Computed values

Formula  Symmetry  Case  Functional  Result
La2YAl3O9  Cmmm  -  DFT (PBEsol)  formation energy -3.41 eV per atom
intermetallic Mg$_3$Ag$_4$In  R-3m  (0001) in-plane biaxial strain of +0.5%  r2SCAN meta-GGA  lattice constant a 4.717 Å; lattice constant c 23.00 Å; density 6.959 g/cm³; mean distance to the nearest neighbour 2.836 Å; shortest distance from In to its first shell of neighbours 2.901 Å; longest distance from In to its first shell of neighbours 2.917 Å
LuAl3O6  R3  -  PBE+D3  calculated band gap 4.82 eV
indium gallium selenide (InGaSe$_2$)  Pmn2$_1$  -  DFT-LDA  calculated band gap 0.54 eV